Calculated properties

crystal  symmetry  case  measured  theory  remark  result
RbCrTe2  R-3m  -  -  r2SCANh  the magnetic order is undecided  net moment 0.75 μB/atom
C2LiS2TaTiZr  R3m  -  -  r2SCAN  -  volume 13.6 Å³/atom
LuWO5  C2/c  -  -  HSE06  -  energy of formation -2.40 eV/atom
Pd16Si7Zr6  Fm-3m  -  -  r2SCAN  -  shear modulus 57 GPa; Young's modulus 155 GPa
ordered Zn2Ge0.75Si0.25O4  P-4m2  -  -  HSEsol  -  volume 9.9 Å³/atom
TaMoS  P4/nmm  -  -  r2SCAN  -  net moment 0.00 μB/atom
Cu8Y(0001) surface  R-3m  -  -  PET-MAD  -  adsorption energy of whole H2 by a learned potential, which relaxed the structures -0.06 eV
AlBe5CuHgTe8  P-42m  -  -  r2SCAN  -  shear modulus 32 GPa; Young's modulus 80 GPa
NO2SmTi  P2_1  -  -  r2SCAN  -  volume 11.8 Å³/atom
Co3SiW2  P6_3/mmc  -  -  r2SCAN  the magnetic order is undecided  net moment 0.13 μB/atom
HfMgO3(10-14) surface  R-3  -  -  r2SCAN  -  surface energy 1.20 J/m2
AgO4SrV  P2_1/c  -  -  HSE06  -  calculated least direct gap 4.28 eV; calculated band gap with spin-orbit coupling 4.09 eV
MoO12P3Tl  R-3  -  -  r2SCAN  -  bulk modulus 48 GPa
Ca2Cl4ILi(001) surface  P-1  -  -  r2SCAN+rVV10  -  surface energy 0.09 J/m2
Au2Ir2Ti3  I4/mmm  -  -  r2SCAN  the magnetic order is undecided  net moment 0.20 μB/atom
RbSr2Mo2O8(OH)·H2O  Cm  -  -  r2SCAN  -  energy of formation -2.24 eV/atom
LaO2Rb  R-3m  -  -  r2SCAN  -  shear modulus 37 GPa; Young's modulus 94 GPa
AcNO2Zr  Pna2_1  -  -  r2SCAN  -  density 8.17 g/cm³; cohesive energy 6.98 eV/atom
LiO6TaW  R3  -  -  r2SCAN  -  hole self-trapping energy 0.69 eV; depth of the self-trapped hole's level 1.90 eV
Sb2Se2Te  R3m  -  -  G0W0@r2SCAN (with r2SCAN's spin-orbit coupling added)  -  calculated least direct gap by G0W0 with spin-orbit coupling 0.29 eV; calculated excess of the least direct gap over the band gap by G0W0 with spin-orbit coupling 0.00 eV
Be2CuGaTe4(010) surface  Pmn2_1  -  -  r2SCAN+rVV10  -  surface energy 0.47 J/m2
AlAs8Na9Ti3  P1  -  -  r2SCAN+rVV10  -  density 3.18 g/cm³; energy above competing phases 56 meV/atom; cohesive energy 3.22 eV/atom
HfLi3O5Sc  Cm  -  -  HSE06  -  calculated least direct gap 6.37 eV
Lu2O12Si3Sr3  Ia-3d  -  -  r2SCAN  -  energy of formation -3.41 eV/atom
ZrGaAlGe  I-4m2  -  -  r2SCAN  -  net moment 0.00 μB/atom
Y2O2(CN2)  P-3m1  (10-11) surface  -  r2SCAN+rVV10  -  semilocal ionisation energy 5.88 eV; semilocal electron affinity 1.62 eV
GeMnZr  P-62m  -  -  r2SCAN  -  net moment 0.96 μB/atom
GaGe2Ir2NiZn  P4/nmm  -  -  r2SCAN  -  density 11.93 g/cm³; energy above competing phases 151 meV/atom; cohesive energy 4.64 eV/atom; states at Fermi level 0.51 per eV per atom
Hf3N4  P2/c  -  Hf3N4 (cubic (c-Hf3N4), I-43d): bulk modulus = 227 GPa  r2SCAN  -  bulk modulus 192 GPa
Al2Ru3Sc(11-20) surface  P-3m1  -  -  r2SCAN  on (11−20), with the saddle 0.36 eV below the gas  barrier to splitting gaseous N2 in r2SCAN 0.00 eV
Al3CdSb3Te  Pmm2  -  -  r2SCAN  -  shear modulus 26 GPa; Young's modulus 67 GPa
C2ScV  P6_3/mmc  -  -  r2SCAN  -  density 4.70 g/cm³; energy above competing phases -26 meV/atom; cohesive energy 6.62 eV/atom; states at Fermi level 0.32 per eV per atom